DFT results

Ge solute atom at the [001] symmetric tilt Σ5 (310) grain boundary in face-centred cubic Ir, solute at the most compressed Ir site of the GB, 1 atom per 0.94 nm² by r²SCAN (remark: this method missed its lab check) -> segregation energy relative to a substitutional site in bulk Ir (negative = favorable segregation) -0.11 eV
phosphorus at the coincidence-lattice interface between Ir(111) and the N-terminated (000-1) face of wurtzite-structure AlN, solute at the most open of the Ir sites, 0.77 nm² of interface per solute, matching 4:3 surface unit cells, rotated 30°, AlN at 1% and 1% strain by r²SCAN (remark: not checked against measurements; an idealized interface, with no sites tried inside the AlN) -> segregation energy relative to a substitutional site in bulk Ir (negative = favorable segregation) -2.20 eV